Calculated properties

SiH₃N(CH₃)₂* → N(CH₃)₂* + SiH₃* on silicon-terminated tetragonal MoSi₂(112) with 5.6 preadsorbed I/nm², A = 1.24 nm² by RPBE//rev-vdW-DF2 (remark: the surface itself rearranges; the layer rearranges into a higher form than its reference, and a lower one may exist; the search may have missed a lower arrangement of the layer) => energy of the transition state relative to the gas-phase reactant 3.18 eV, energy of the transition state less that on the clean surface, both relative to the gas 2.99 eV
rutile TiO2 with 1 In for Ti and 1 interstitial H in 16 formula units, lowest arrangement found, stress-free, space group P1, the ideal rutile cell's axes a ≤ b by DFT (PBEsol) (remark: the same calculation in PBEsol on the r2SCAN+rVV10 structure missed its lab check; the rutile cell can't hold a distortion that may lower it) => optical permittivity along a 6.79, optical permittivity along b 6.82, optical permittivity along c 8.07
polar orthorhombic (Pca21) Hf0.5Zr0.5O2 with Se on 3.12% of the anion sites, stress-free, one quasi-random Hf16Zr16O62Se2 cell, lowest unconstrained path found for polarization reversal in 32 formula units by DFT-LDA (remark: not checked against measurements; the path passes a structure below both polar states) => switching barrier 25.5 meV per formula unit
monoclinic HfO2 in P21/c, S on O's site next to a vacancy of O, on the O site with 3 Hf neighbours at a mean 2.08 Å and the O site with 3 Hf neighbours at a mean 2.08 Å, net spin 1 μB at charge +1 and 0 μB at charge 0, in a metastable form at charge 0 by DD-r2SCAN (remark: such values missed their lab check) => relaxation energy (charge +1, from the geometry of charge 0) 0.96 eV, Huang Rhys factor (charge +1, from the geometry of charge 0) 34, effective phonon energy (charge +1, along the +1/0 configuration coordinate) 22 meV, relaxation energy (charge 0, from the geometry of charge +1) 0.88 eV, Huang Rhys factor (charge 0, from the geometry of charge +1) 31, effective phonon energy (charge 0, along the +1/0 configuration coordinate) 21 meV
single Zr adatom on clean NiSi(010) (Pnma setting with b as the shortest axis) by rev-vdW-DF2 (remark: the same calculation in r2SCAN+rVV10 missed its lab check on barriers; the adatom is metastable, as it's lower once it enters or rearranges the surface; it may sink or react before it hops; the thin slab distorts; the surface is metastable, as it has a lower form) => hopping diffusion barrier in the easiest direction 1.690 eV
amorphous InZnO_x (In/Zn = 2/1), O atom (neighbours Zn at 1.83 Å (which has 3 O), Zn at 1.97 Å (5 O), In at 2.04 Å (4 O); 2.59 Å from the defect) at an O vacancy (charge +2; the missing O was bonded to 1 In and 3 Zn; nearest metals Zn at 1.9 Å, Zn at 2.3 Å, Zn at 2.4 Å, In at 2.5 Å and In at 3.3 Å) by r2SCAN meta-GGA (remark: not checked against measurements; a learned potential made the glass; without the cell's charged background, about 0.2 eV higher per unit of positive charge; with the core hole its sign may differ) => initial-state O 1s binding-energy shift (relative to its element's mean in the defect-free film) 0.05 eV, initial-state O 1s binding-energy shift (relative to the same atom without the defect) 0.81 eV
CSi in F4̄3m, relaxed [100] tensile loading at a fixed hydrostatic pressure of −2 GPa, stress and strain measured from equilibrium at that pressure by r2SCAN meta-GGA => transverse strain (along [010], at 1% tensile strain) -0.2 %, transverse strain (along [010], at 2.5% tensile strain) -0.5 %, transverse strain (along [010], at 5% tensile strain) -1.0 %, transverse strain (along [010], at 7.5% tensile strain) -1.4 %, transverse strain (along [010], at 10% tensile strain) -1.7 %, transverse strain (along [010], at 12.5% tensile strain) -1.9 %
silicon-rich hydrogenated amorphous silicon nitride (SiN:H) with 13% H (modelled as Si52N56H16), reaction Si-N + HCl → Si-Cl + H-N of one molecule with one Si-N bond, at one 1.76 Å bond picked for a low transition state, with the attacked Si bonded to 3 N and 1 Si, and the leaving N to 3 Si at angles of 106° and 117° to the bond by PBE0-D3(BJ) on r2SCAN+rVV10 geometries (remark: barely checked against measurements; the glass is a bond-switching model; probably about 0.2 eV too low, to judge by coupled cluster on molecules; the highest of 2 saddles; the attacked bond doesn't fully break) => transition-state energy (relative to the free gas and the empty glass) -0.25 eV, activation barrier (from the molecule's lowest state beside the bond) 0.22 eV
Ag in Fm3̄m, one chlorine atom captured by a single vacancy, exposed to HCl and H₂ at 1 bar each, equilibrium vacancy population, compound formation suppressed by r2SCAN meta-GGA (remark: not checked against measurements) => log10 of the solubility in Cl atoms per host atom (100 °C) -16.8, log10 of the solubility in Cl atoms per host atom (400 °C) -11.1, log10 of the solubility in Cl atoms per host atom (800 °C) -8.3
wurtzite AlN, complex of Hf at the Al position and an Al vacancy, charge +1, spin 3/2, about Cs symmetry, nucleus: Al with 4 N at 1.87 to 1.88 Å, 1.88 Å from the atom with the most spin, mean of 2 alike by r2SCAN on HSE06 geometries (remark: the ground state is unsure) => quadrupole coupling eQVzz/h of ²⁷Al 2.77 MHz, net spin on the atom (in its Voronoi cell) -0.002 electrons
Ta/Rh(111) (single adatom, 1.5% biaxial compression) by transition-state theory on r2SCAN+rVV10 with PBEsol's prefactor (remark: not checked against measurements; the slab's magnetism may be an artefact) => rate per path of hopping in the easiest direction (25 °C) 600000 s⁻¹, rate per path of hopping in the easiest direction (100 °C) 1.3e+07 s⁻¹, rate per path of hopping in the easiest direction (250 °C) 4.1e+08 s⁻¹, rate per path of hopping in the easiest direction (400 °C) 2.8e+09 s⁻¹
amorphous InGaO_x (In/Ga = 3/1), In atom (neighbours O at 2.02, 2.28, 2.31, 2.35 and 2.55 Å; H at 1.72 Å; nearest metal In at 3.27 Å; 1.72 Å from the defect) at an O vacancy holding one H (charge -1; as H on metal; the missing O was bonded to 3 In and 1 Ga; nearest metals Ga at 1.7 Å, In at 1.9 Å, In at 2.4 Å, In at 2.5 Å and In at 3.6 Å) by r2SCAN ΔSCF (remark: not checked against measurements; a learned potential made the glass; it may ionize in a larger cell; metals trap two of the electrons, and in HSE06 such forms are almost never as stable as charge +1; without the cell's charged background, about 0.2 eV higher per unit of positive charge) => core-level In 3d binding-energy shift (relative to its element's mean in the defect-free film) 0.00 eV
argutite (GeO₂), Hg at the Ge position, charge +1, spin 1/2, about D2h symmetry, nucleus: Ge with 6 O at 1.83 to 1.91 Å, 3.5 Å from the atom with the most spin, mean of 4 alike by PBEsol on HSE06 geometries => quadrupole coupling eQVzz/h of ⁷³Ge 24.9 MHz, net spin on the atom (in its Voronoi cell) 0.002 electrons
inward Cl diffusion at Mo(111), chlorine at 1.9 atoms/nm², surface-to-subsurface, from the lowest-energy surface site to the lowest-energy site 2.15–4.3 Å deep by RPBE + harmonic transition-state theory on rescaled rev-vdW-DF2 geometries and vibrations (remark: not checked against measurements; the saddle leads to a state with a displaced host atom) => log10 of the rate constant in s⁻¹ (200 °C) -80.2, log10 of the rate constant in s⁻¹ (300 °C) -64.2, log10 of the rate constant in s⁻¹ (400 °C) -53.0
TMS-silylated amorphous SiO₂ with 2.1 O-SiMe3 and 2.1 OH per nm², Hf atom (bonded to 4 I, and to 2 O of the surface) of intact adsorbed HfI4, areal coverage of 0.69 per square nanometer by r2SCAN ΔSCF on r2SCAN+rVV10 geometries (remark: not checked against measurements; one small patch, and a learned potential made the glass; the surface is metastable, as it has a lower form; less sure for a transition metal in a compound) => core-level Hf 4f7/2 binding-energy shift (relative to Hf bonded to 4 I in gaseous HfI4) -1.59 eV, initial-state part of the Hf 4f7/2 shift (relative to Hf bonded to 4 I in gaseous HfI4) -0.87 eV, final-state (screening) part of the Hf 4f7/2 shift (relative to Hf bonded to 4 I in gaseous HfI4) -0.72 eV
HfO₄Zr in Pc, complex of H in an interstitial position and H in an interstitial position, polar orthorhombic phase, Hf and Zr in alternate (001) planes, charge -2, C1 symmetry, local vibrational mode: the 3rd highest of 6 by PBEsol at r2SCAN's lattice => harmonic wavenumber (96-site cell, one k-point) 1320 cm-1
AlMo₃ in Pm3̄n, Pt at the Al position by r2SCAN meta-GGA (remark: not checked against measurements) => solution energy (against bulk Pt and bulk Al) 0.71 eV
aqueous [InI2(H2O)4]⁺, octahedral, singlet by ωB97M-V/SMD//B3LYP-D4 with 12 explicit outer waters => total intrinsic atomic orbital charge on the outer waters 0.55 e
amorphous In-Ga-Zn oxide (In:Ga:Zn = 1:1:2), Zn atom (bonded to 4 O at 1.96 to 2.07 Å), defect-free, quenched sample 8 by HSE06 on r2SCAN geometries (remark: such values missed their lab check; a learned potential made the glass) => quadrupole coupling C_Q of ⁶⁷Zn 11.6 MHz
fluorinated bixbyite In2O3(111), with 3.4 F per nm², reaction In* + 3 F* + 3 Htfac(g) → In vacancy + In(tfac)3(g) + 3 HF(g) (tfac = trifluoroacetylacetonate) at a top In atom (originally bonded to 3 O and 3 F), 1.78 nm² cell by RPBE//r2SCAN+rVV10 (remark: r2SCAN+rVV10 missed its lab check on which materials etch) => overall reaction energy per atom removed 3.24 eV
monoclinic Ga₂O₃, Li at the Ga position, charge +1, spin 3/2, on the Ga site with 4 O at a mean 1.84 Å, about Cs symmetry, nucleus: O with 2 Ga at 1.89 to 2.01 Å and 1 Li at 1.92 Å, 2.98 Å from the atom with the most spin, mean of 2 alike by PBEsol on HSE06 geometries (remark: the ground state is unsure) => isotropic ¹⁷O hyperfine coupling a -10.8 MHz, axial ¹⁷O hyperfine coupling b (A∥ = a + 2b) -31.8 MHz, quadrupole coupling eQVzz/h of ¹⁷O -7.84 MHz, net spin on the atom (in its Voronoi cell) 0.637 electrons
OH-terminated α-Al₂O₃(0001) with 15.3 bridging OH nm⁻², band of the O-H stretch of hydrogen-bonded OH bonded to two Al (the higher in wavenumber of 2 such; one mode per cell) at the reacting site after the step O-H* + (O)2MoF4* → (O)3MoF3* + HF (earlier: MoF6 binds at O-H and loses F as HF, then the grafted group loses F as HF to another O-H), simulation cell of 1.4 nm² by DFT (PBEsol) (remark: not checked against measurements; the product may have lower forms) => infrared intensity (per cell, field normal to the surface) 0.0 km/mol
am-InGaZnO₄ with a surface OH concentration of 6.9 per nm², N atom (bonded to 2 C and Ta; accepting an H bond from O; one of 2 alike) of intact adsorbed Ta(NMe2)5, areal coverage of 0.86 per square nanometer by PBEsol ΔSCF on r2SCAN+rVV10 geometries (remark: not checked against measurements; one small patch, and a learned potential made the glass; the surface is metastable, as it has a lower form; at best metastable, as a reacted form is lower) => core-level N 1s binding-energy shift (relative to N bonded to 2 C and Ta in gaseous Ta(NMe2)5, a mean over 5 such atoms) -0.09 eV
Ge(110), with one H on each top Ge atom, etch step (*Ge)(*GeH)2Ge• + Br2(g) → (*Ge)(*GeH)2GeBr + Br(g) (the dangling bond taking Br from Br2), 1.36 nm² cell by HSE06-D3(BJ)//r2SCAN+rVV10 with a ωB97M-V cluster correction (remark: not checked against measurements; without the halogen atom's spin-orbit coupling) => adsorption energy before reaction (negative if bound) -0.19 eV, reaction energy (from the separated reactants to the separated products) -1.30 eV
amorphous InZnO_x (In/Zn = 1/1), In atom (bonded to 4 O at 2.06 to 2.09 Å), defect-free quenched configuration #5 by HSE06 on r2SCAN geometries (remark: such values missed their lab check, which had only other elements; a learned potential made the glass) => quadrupole coupling C_Q of ¹¹⁵In -219 MHz
reactant complex of the gas-phase ligand exchange Cu(acac)2 + Al(CH3)3 → Cu(acac)(CH3) + Al(acac)(CH3)2, doublet; acac: acetylacetonate by ωB97M-V//ωB97X-D3(BJ) (remark: not checked against measurements) => enthalpy at 298 K relative to the separated reactants -94.2 kJ/mol
the reaction MoBr4* → MoBr3* + Br* on Si-terminated Mo3Si(110) precovered with 3.7 N(CH3)2 per nm², 1.35 nm² cell by r2SCAN+rVV10//rev-vdW-DF2 (remark: the same calculation in rev-vdW-DF2 missed its lab check on clean surfaces' barriers; the layer rearranges into a higher form than its reference, and a lower one may exist; the search may have missed a lower arrangement of the layer; any barrier to entering the layer is left out) => energy of the transition state relative to the gas-phase reactant -2.01 eV
O-vacancy–2H complex near the interface of an Al₂SiO₅ overlayer on GaN(0001), interface 1 between GaN (Ga face, (0001)) and amorphous Al₂SiO₅, 0.8 Å into the Al₂SiO₅ by HISS (remark: one site in one model; a lower structure may be missing; not checked against measurements) => binding energy (positive if bound) relative to 2 free H atoms (charge +2 before and after) 6.06 eV, binding energy (positive if bound) relative to 2 free H atoms (Fermi level at mid-gap of GaN) 6.06 eV
the second transition state in the aqueous cleavage of the Ge-Ge bond of Ge(OH)F2-GeH3 (a cluster model of germanium) by HF2⁻, 3 further explicit waters, etchant at 1 mol/L, associative path; at this point: Ge-F forms and 3 H transfers by B3LYP-D4/C-PCM => Ge-Ge distance (bond to the leaving group) 2.440 Å, magnitude of the imaginary frequency 133 cm-1, Ge-F distance (forming bond) 2.231 Å, angle between the forming bond and the bond to the leaving group 81 degrees
hydroxylated monoclinic ZrO₂(1̄11) surface (4.5 bridging OH/nm²), O atom (bonded to O and 3 Zr of the surface) of adsorbed atomic O, areal coverage of 0.75 per square nanometer by r2SCAN ΔSCF on r2SCAN+rVV10 geometries (remark: not checked against measurements; a bond of the surface opens; less sure, as electrons probably drifted into a level that the hole pulls down) => core-level O 1s binding-energy shift (relative to O bonded to 2 H in gaseous H2O) -2.93 eV, final-state (screening) part of the O 1s shift (relative to O bonded to 2 H in gaseous H2O) -4.08 eV
amorphous Ga-Zn oxide (Ga:Zn = 1:1), O atom (bonded to 2 Ga and 2 Zn; 3.10 Å from the defect) at an O vacancy holding two H (charge +2; as one H on metal and a hydroxyl; the missing O was bonded to 2 Ga and 1 Zn; nearest metals Ga at 1.7 Å, Ga at 1.9 Å, Zn at 2.3 Å, Zn at 2.7 Å and Ga at 3.4 Å) by HSE06 on r2SCAN geometries (remark: such values missed their lab check; a learned potential made the glass; the sign means little, as η is near 1) => quadrupole coupling C_Q of ¹⁷O -2.88 MHz
MgZnO2 (Pmc21) with Nb on 3.12% of the Zn sites (6.6×10²⁰ cm⁻³), ordered alloy, periodic array of neutral dopants, at the undoped r2SCAN lattice, no spin-orbit coupling by TASK on r2SCAN geometries (remark: the same calculation in HSE06 missed its lab check) => Fermi level above the valence band edge 4.404 eV, rise of the absorption edge 0.630 eV, optical effective mass of the electrons 0.473 m_e, unscreened plasma energy 1.39 eV